* a-Al$_2$O$_3$ with F (reconstructed), recoil ejection of AlF2 from the surface, single trajectory, E$_{recoil}$ = 22.45 eV, AlF$_2$ with its bridging ligands kicked collectively along the outward normal, 4 Al–O + 2 F–Al bonds to the surface, Al depth 2.99 Å below the top atom, cell area 1.11 nm², 0 K: r²SCAN molecular dynamics (remark: a learned potential made the glass) AlF$_2$ displacement along the outward normal at t = 57.02 fs 3.53 Å, AlF$_2$ displacement along the outward normal at t = 69.46 fs 4.07 Å, AlF$_2$ displacement along the outward normal at t = 80.54 fs 4.51 Å, AlF$_2$ displacement along the outward normal at t = 95.97 fs 5.06 Å, AlF$_2$ displacement along the outward normal at t = 110.27 fs 5.55 Å, AlF$_2$ displacement along the outward normal at t = 124.94 fs 6.03 Å